DFT results

Task: estimate the HSE06 hybrid DFT result for TiGeO$_{4}$(001) (I4$_{1}$/a, tetragonal) (film thickness 5.1 Å).
Answer: ionization potential 8.61 eV

Q: What does GGA-PBE give for the (010) surface of YScInN3 (Imm2) (9.5 Å film)?
A: The ionization potential is 3.88 eV.